[CCSD(T)//ωB97X-D3(BJ)] gas-phase dissociative ionization e⁻ + SiHMe2Cl → SiHMe2 + Cl⁺ + 2 e⁻ (remark: not checked against measurements): thermochemical threshold at 0 K = 17.82 eV
[ωB97M-V//ωB97X-D3(BJ)] the gas-phase dissociative electron attachment e⁻ + TeMeBr → TeMe⁻ + Br (remark: not checked against measurements): thermochemical threshold at 0 K = 0.44 eV
[ωB97M-V//ωB97X-D3(BJ)] the gas-phase dissociative ionization e⁻ + GaH2(NEt2) → GaH2 + NEt2⁺ (rearranged) + 2 e⁻ (remark: not checked against measurements): thermochemical threshold at 0 K = 8.44 eV
[B2GP-PLYP-D3(BJ)//ωB97X-D3(BJ)] gas-phase ion-pair formation e⁻ + BMe(OH)2 → BMe(OH)⁺ + OH⁻ + e⁻ (remark: not checked against measurements): thermochemical threshold at 0 K = 10.66 eV
[B2GP-PLYP-D3(BJ)//ωB97X-D3(BJ)] gas-phase ion-pair formation e⁻ + In(Me-amd) → In⁺ + Me-amd⁻ + e⁻, Me-amd: N,N'-dimethylacetamidinato (remark: not checked against measurements): thermochemical threshold at 0 K = 7.38 eV
[PBE0-D3(BJ)//ωB97X-D3(BJ)] dissociative (e,2e) reaction of gas-phase ClCO leading to neutral CO and the Cl⁺ ion (remark: not checked against measurements): thermochemical threshold at 0 K = 13.65 eV
[B2GP-PLYP-D3(BJ)//ωB97X-D3(BJ)] the gas-phase dissociative ionization e⁻ + CH2F → CHF + H⁺ + 2 e⁻ (remark: not checked against measurements): thermochemical threshold at 0 K = 17.69 eV
[CCSD(T)//ωB97X-D3(BJ)] gas-phase OH⁺ formation via e⁻ + B(OH)3 → B(OH)2 + OH⁺ + 2e⁻ (remark: not checked against measurements): thermochemical threshold at 0 K = 19.22 eV
[B2GP-PLYP-D3(BJ)//ωB97X-D3(BJ)] the gas-phase dissociative ionization e⁻ + IrCl2(OH) → IrCl(OH) + Cl⁺ + 2 e⁻ (remark: not checked against measurements; a ground state's spin is unsure): thermochemical threshold at 0 K = 15.68 eV
[CCSD(T)//ωB97X-D3(BJ)] production of NH2⁻ plus InF2 by dissociative attachment of a free electron to vapor-phase InF2(NH2) (remark: not checked against measurements): thermochemical threshold at 0 K = 2.24 eV
[ωB97M-V//ωB97X-D3(BJ)] the gas-phase dissociative ionization e⁻ + GaMe2(OH) → GaMe2⁺ + OH + 2 e⁻ (remark: not checked against measurements): thermochemical threshold at 0 K = 10.53 eV
[B2GP-PLYP-D3(BJ)//ωB97X-D3(BJ)] dissociative electron attachment to gas-phase CoBr(CO) yielding Br⁻ and Co(CO) (remark: not checked against measurements): thermochemical threshold at 0 K = 1.12 eV
[r2SCAN-D4//ωB97X-D3(BJ)] gas-phase ion-pair formation e⁻ + SiMe3(NHSiMe3) → SiMe2(NHSiMe3)⁺ + CH3⁻ + e⁻ (remark: not checked against measurements): thermochemical threshold at 0 K = 9.24 eV
[r2SCAN-D4//ωB97X-D3(BJ)] gas-phase dissociative ionization e⁻ + Ru(acac)(CO) → Ru(CO) + acac⁺ (rearranged) + 2 e⁻, acac: acetylacetonato (remark: not checked against measurements): thermochemical threshold at 0 K = 12.31 eV
[CCSD(T)//ωB97X-D3(BJ)] polar dissociation of an isolated C2F5 molecule to CF3⁺ and CF2⁻ by electron impact, parent molecule: pentafluoroethyl radical (remark: not checked against measurements): thermochemical threshold at 0 K = 11.27 eV
[ωB97M-V//ωB97X-D3(BJ)] dissociative electron attachment to gas-phase HN3 giving N2H⁻ (a weakly bound complex of fragments) + N, parent molecule: hydrazoic acid (remark: not checked against measurements): thermochemical threshold at 0 K = 3.26 eV